Calculations on a Sr atom occupying a Cd lattice site in ordered Mg0.75Cd0.25Te (P-43m, #215) (alloy with ordered site occupancies) with r2SCAN+rVV10 (remark: this charge state isn't settled) yield a minimum Sr–Te interatomic distance in charge state +1 of 3.12 Å and a magnitude of the Sr displacement from its lattice site for defect charge +1 of 0.32 Å.